Calculated properties

CaF2-type cobalt disilicide, -3% uniaxial strain along [001], other dimensions held | optB88-vdW | mean density of states in a window of roughly ±0.2 eV centred on E_F: 0.342 states/eV per atom | ⟨v_F⟩: 7.421 10⁵ m/s | E_strained − E_unstrained: 8.583 meV/atom | σ (uniaxial, tension positive): -7.420 GPa
Ti2VCN2 [I4mm] | GGA-PBEsol | bulk elastic modulus: 300 GPa
TiHfB₄ [Pmmm, #47] | GGA-PBEsol | mass per unit volume: 8.192 g/cm3 | mean nearest-neighbor separation: 1.977 angstrom | Ti–neighbour distance averaged over the 12 closest atoms: 2.424 angstrom | Hf–neighbour distance averaged over the 12 closest atoms: 2.449 angstrom
MgSiS₃ [R-3, #148] | GGA-PBEsol | ε_s: 14.2